Calculated properties

Crystal & Symmetry & System & Functional & Interfacial work of adhesion W$_{a}$ to (001)-oriented iron, computed with the PBEsol functional [J/m^2] \\
\hline
LuPt$_{2}$Si$_{2}$ & P4/nmm, tetragonal & partner: Fe(001), face: (0 0 1) & PBEsol & 3.90 \\